Compound	Symmetry	Method	Result
Cr5O12	R-3	r²SCAN+U	magnetic moment 0.00 μB per atom
CoScZrO5	P21	r²SCAN+U	volume 12.9 Å³ per atom
CsRb2I2	P-3m1	rev-vdW-DF2	formation energy -1.20 eV per atom
Mo3SiC2	P63/mmc	DFT-r2SCAN	density 7.92 g/cm³; energy above competing phases 244 meV/atom; cohesive energy 6.14 eV/atom; states at Fermi level 0.50 per eV per atom
Mg2ZrO4	#13	DFT-r2SCAN	magnetic moment 0.00 μB per atom
Hf4Ta2ReC3N2(10-17) slab	#194	DFT-r2SCAN	surface energy 2.68 J/m²
TiTaN3	#63	DFT-r2SCAN	density 7.24 g/cm³; energy above competing phases 183 meV/atom; cohesive energy 6.69 eV/atom
Li4Be3O5	#5	DFT-r2SCAN	formation energy -2.39 eV per atom
PdPtCu2	#225	DFT-r2SCAN	shear modulus 42 GPa; Young's modulus 118 GPa
Zn3ZrS5	P63/mmc	r²SCAN+rVV10	magnetic moment 0.00 μB per atom
Zn4SiN4	#63	DFT-r2SCAN	calculated least direct gap 1.14 eV
Ga2RuO5	C2/c	DFT-r2SCAN	magnetic moment 0.00 μB per atom